transition-state theory on RPBE//r2SCAN+rVV10 predicts that the reaction N-H* + InCl3 → N-InCl2* + HCl (first ligand exchange) on β-Si3N4(0001) with 6.0 NH2 and 6.0 NH per nm² (1.50 nm² cell) (remark: r2SCAN+rVV10 missed its lab check on barriers; the products lie above the transition state) has a common logarithm of the rate coefficient in s⁻¹ for reaction from the adsorbed state at T = 100 °C of -4.2, a common logarithm of the rate coefficient in s⁻¹ for reaction from the adsorbed state at T = 200 °C of -0.8, a common logarithm of the rate coefficient in s⁻¹ for reaction from the adsorbed state at T = 300 °C of 1.4 and a common logarithm of the rate coefficient in s⁻¹ for reaction from the adsorbed state at T = 400 °C of 3.0.
CCSD(T)//ωB97X-D3(BJ) gives the gas-phase electron-impact dissociative ionization GeF₄(NH₃) + e⁻ → NH₃⁺ + GeF₄ + 2e⁻ (remark: not checked against measurements) a 0 K thermochemical threshold energy of 10.81 eV.
r2SCAN on HSE06 geometries predicts that In on Sn's site next to In on Sn's site in rutile SnO2 (P42/mnm) (charge -1, spin 1/2, about Cs symmetry, nucleus: In with 6 O at 2.06 to 2.21 Å, part of the defect, 2.21 Å from the atom with the most spin) (remark: the isotropic part lacks core polarization) has an indium-115 isotropic HFC constant of -64.4 MHz and a ¹¹⁵In anisotropic HF coupling A_aniso (A∥ = A_iso + 2A_aniso) of -1.54 MHz.
PBEsol on r2SCAN geometries gives V migration by the vacancy mechanism in NbC (Fm-3m) (on Nb's site, paired with a vacancy of Nb) (remark: not checked against measurements; the ideal crystal is unstable in this method) a binding energy of the solute–vacancy pair (positive values mean binding) of 0.04 eV.
transition-state theory on r2SCAN on r2SCAN+rVV10 geometries gives one CO2 molecule in amorphous As₂Se₃ network (remark: not checked against measurements; a learned potential made the glass; uncertain by an order of magnitude or more; a real film may be far more permeable; in some cells a lower path may be missing, or the top is approximate, as no saddle converged) a log10 of the permeability coefficient in mol/(m·s·Pa) at infinite dilution and 25 °C, median over 5 simulation cells of -37.2, a log10 of the permeability coefficient in mol/(m·s·Pa) at infinite dilution and 200 °C, median over 5 simulation cells of -29.2 and a log10 of the permeability coefficient in mol/(m·s·Pa) at infinite dilution and 400 °C, median over 5 simulation cells of -25.0.
DD-PBE0 on HSE06 geometries predicts that H in an interstitial position complexed with the In vacancy in zinc blende InP (charge -1, spin 1/2, about Cs symmetry, nucleus: In with 4 P at 2.54 to 2.57 Å, 2.56 Å from the atom with the most spin, mean of 2 alike) (remark: the isotropic part lacks core polarization) has an indium-115 isotropic HFC constant of -88.6 MHz and a ¹¹⁵In anisotropic HF coupling A_aniso (A∥ = A_iso + 2A_aniso) of -2.28 MHz.
transition-state theory on r2SCAN+rVV10 predicts that the etch step (*C)2(*CH)CH + H(g) → (*C)2CH2 + *CH• (H• breaking the C-C dimer bond) on diamond(100)(2×1) with each dimer atom capped by one H (in-plane supercell area: 1.01 nm2) (remark: this method missed its lab check on barriers; semilocal DFT tends to lower or remove radicals' barriers) has a lg(r/s⁻¹) per free surface site at 25 °C, starting from the gas at a pressure of 1 Torr of -17.9, a lg(r/s⁻¹) per free surface site at 250 °C, starting from the gas at a pressure of 1 Torr of -7.9, a lg(r/s⁻¹) per free surface site at 600 °C, starting from the gas at a pressure of 1 Torr of -2.6 and a log10 of the unimolecular rate constant in s⁻¹ at 25 °C, adsorbed state to transition state of -13.0.
RPBE//rev-vdW-DF2 predicts that the surface step TiCl₄* + SiI₃* → TiCl₃* + SiClI₃* on the Si/Ti-terminated (0001) face of Ti₅Si₃ (remark: the program warned about an electronic state; close to its periodic image, so may depend on the cell's size; a much lower path may exist; the path's real top is probably higher; only an estimate, as no saddle converged) has an activation energy relative to the separately adsorbed reactants of 2.41 eV.